Simulation summary

crystal & space group & theory & volume [Å³ per atom] \\
\hline
HfZn3 & Imma, no. 74 & DFT-r2SCAN & 16.0 \\
SeTa & P21/m, no. 11 & r2SCAN+rVV10 & 20.5 \\
CoPd5 & P4/mmm, no. 123 & DFT-r2SCAN & 14.4 \\
CoMnO3(OH) & Pm & r2SCAN+rVV10 & 7.8 \\